Q: What does PBEsol + Landauer transport give for the B-doped Σ11(113)[1-10] symmetric tilt grain boundary in bcc Mo (interstitial, 1.01 solute atoms per nm²) (remark: the same calculation in r2SCAN missed its lab check on pure metals' clean boundaries; may not be converged; the boundary changed form in its last relaxation)?
A: The specific resistance added to the clean boundary's is -0.020 fΩ m², the specific resistance is 0.796 fΩ m², the mean electron reflection probability is 50.1 % and the Landauer conductance per area is 0.6291 ×10¹⁵ S/m².

Q: What does r2SCAN + Landauer transport give for Cl solute at the Σ13(510)[001] symmetric tilt grain boundary of fcc Cu (substituting for Cu, 3.07 solute atoms per nm²) (remark: this method missed its lab check on pure metals' clean boundaries; may not be converged)?
A: The specific resistance added to the clean boundary's is 0.44 fΩ m², the specific resistance is 0.552 fΩ m², the mean electron reflection probability is 38.4 % and the Landauer conductance per area is 0.6959 ×10¹⁵ S/m².

Task: estimate the LAK + Landauer transport result for Al substituting for Ir at the asymmetric 52.2° grain boundary (3 -4 0)/(2 -11 10) (Σ75) in CsCl-type IrAl (lowest arrangement found, 1.49 antisite atoms per nm²) (remark: the same calculation in r2SCAN missed its lab check on pure metals' clean boundaries; includes any change in the boundary's own structure; may not be converged).
Answer: specific resistance added to the clean boundary's -0.94 fΩ m²

Q: What does LAK + Landauer transport give for P at the Σ = 9 (221)[1-10] symmetric tilt grain boundary in fcc Ir (interstitial, 4.51 solute atoms per nm²) (remark: the same calculation in r2SCAN missed its lab check on pure metals' clean boundaries; may not be converged)?
A: The specific resistance added to the clean boundary's is 0.061 fΩ m², the specific resistance is 0.735 fΩ m², the mean electron reflection probability is 58.6 % and the Landauer conductance per area is 0.7971 ×10¹⁵ S/m².